Simulation summary

Q: What does r²SCAN with spin–orbit coupling give for hole carriers in orthorhombic Bi2W2O9 (Pbcn)?
A: The Seebeck coefficient at 300 K (doping 1e+18 per cm³) is 673 μV/K, the Seebeck coefficient at 300 K (doping 1e+19 per cm³) is 476 μV/K, the Seebeck coefficient at 300 K (doping 1e+20 per cm³) is 283 μV/K and the Seebeck coefficient at 300 K (doping 1e+21 per cm³) is 130 μV/K.

Task: estimate the r²SCAN+rVV10 shifted to the HSE06 gap result for orthorhombic CsRbAs2P (Fmmm).
Answer: direct absorption at 589 nm 41 per μm

Q: What does G0W0 and the Wannier-Mott model, for the lowest exciton, which may be dark or indirect give for high-temperature Ru2Ge3 (using the r²SCAN-relaxed structure) (remark: with the binding by the Wannier–Mott model)?
A: The theoretical optical gap is 0.60 eV.
In the lab, it shows a band gap of 0.34 eV (tetragonal (high-temperature), high-temperature phase, from resistivity, resistivity vs temperature).

Q: What does r²SCAN shifted to the HSE06 gap give for CsHgF6 (C2/m)?
A: The onset of direct absorption at 10 per μm is 3.27 eV.